{"compound": "m-ZrO₂", "system": "B_O, Wyckoff 4e, neighbour shell 3 × Zr + 1 × O, d_avg = 2.21 Å", "method": "hybrid DFT (HSE06)", "nearest-neighbour B–O distance, charge state +5 [angstrom]": 1.36, "displacement of B from the lattice site in charge state +5 [angstrom]": 2.47, "nearest-neighbour B–O distance, charge state +3 [angstrom]": 1.48, "displacement of B from the lattice site in charge state +3 [angstrom]": 1.39, "nearest-neighbour B–O distance, charge state +1 [angstrom]": 1.51, "displacement of B from the lattice site in charge state +1 [angstrom]": 1.40}
{"compound": "orthorhombic HfO₂", "space_group": "Pca2₁, #29", "system": "B_O, substitutional site 4a, first coordination shell 3 × Hf and 1 × O, average site-to-neighbour distance 2.21 Å", "method": "DD-RSH-CAM", "nearest-neighbour B–O distance, charge state +1 [angstrom]": 1.52, "displacement of B from the lattice site in charge state +1 [angstrom]": 1.23, "nearest-neighbour B–O distance, charge state 0 [angstrom]": 1.52, "displacement of B from the lattice site in charge state 0 [angstrom]": 0.96, "nearest-neighbour B–O distance, charge state -1 [angstrom]": 1.59, "displacement of B from the lattice site in charge state -1 [angstrom]": 1.02}
{"compound": "corundum-type Ga₂O₃", "system": "B_Ga", "method": "DD-RSH-CAM", "remark": "this charge state isn't settled", "nearest-neighbour B–O distance, charge state 0 [angstrom]": 1.40, "displacement of B from the lattice site in charge state 0 [angstrom]": 0.83}
{"compound": "argutite (GeO₂)", "system": "Bᵢ", "method": "hybrid DFT (HSE06)", "nearest-neighbour B–O distance, charge state +3 [angstrom]": 1.49, "nearest-neighbour B–O distance, charge state +1 [angstrom]": 1.47}
{"compound": "alpha-Al₂O₃", "space_group": "R-3c, #167", "system": "B_Al", "method": "hybrid DFT (HSE06)", "nearest-neighbour B–O distance, charge state 0 [angstrom]": 1.41, "displacement of B from the lattice site in charge state 0 [angstrom]": 0.81, "nearest-neighbour B–O distance, charge state -2 [angstrom]": 1.59, "displacement of B from the lattice site in charge state -2 [angstrom]": 1.37}
{"compound": "hexagonal La₂O₃", "space_group": "P-3m1, #164", "system": "B_O, substitutional site 1a, first coordination shell 6 × La and 6 × O, average site-to-neighbour distance 2.94 Å", "method": "hybrid DFT (HSE06)", "nearest-neighbour B–O distance, charge state +5 [angstrom]": 1.37, "displacement of B from the lattice site in charge state +5 [angstrom]": 0.80, "nearest-neighbour B–O distance, charge state +3 [angstrom]": 1.41, "displacement of B from the lattice site in charge state +3 [angstrom]": 0.34, "nearest-neighbour B–O distance, charge state +1 [angstrom]": 1.43, "displacement of B from the lattice site in charge state +1 [angstrom]": 0.21}
{"compound": "LiNbO3-type LiTaO₃", "system": "B_O", "method": "hybrid DFT (HSE06)", "nearest-neighbour B–O distance, charge state +5 [angstrom]": 1.36, "displacement of B from the lattice site in charge state +5 [angstrom]": 1.55, "nearest-neighbour B–O distance, charge state +3 [angstrom]": 1.37, "displacement of B from the lattice site in charge state +3 [angstrom]": 1.67, "nearest-neighbour B–O distance, charge state -1 [angstrom]": 1.44, "displacement of B from the lattice site in charge state -1 [angstrom]": 1.52}
{"compound": "GaInZnO₄", "space_group": "R3m", "system": "B replacing Zn", "method": "DFT (r2SCAN)", "nearest-neighbour B–O distance, charge state +1 [angstrom]": 1.55, "displacement of B from the lattice site in charge state +1 [angstrom]": 0.05}